Calculated properties

r2SCAN+rVV10 predicts that BiCrSe2 (P21/m, No. 11) has a N_6s(EF) of Bi in states/(eV·Bi atom) of 0.024, a N_6p(EF) of Bi in states/(eV·Bi atom) of 0.43, a N_3d(EF) of Cr in states/(eV·Cr atom) of 0.038 and a N_4p(EF) of Se in states/(eV·Se atom) of 0.032.